Computed values

Compound  Functional  Tantalum-nitrogen distance in the activated complex (bond being broken) [angstrom]  Rigid-slab imaginary frequency at the first-order saddle point, given as a positive number [cm⁻¹]  Transition-state net Bader charge of the adsorbate [e]  Zero-point energy correction to the forward activation energy [eV]
reaction Ta(CH3NCH2)* → Ta* + CH3NCH2* on N-terminated ε-TaN(10-11)  rev-vdW-DF2  3.02  111  0.07  -0.03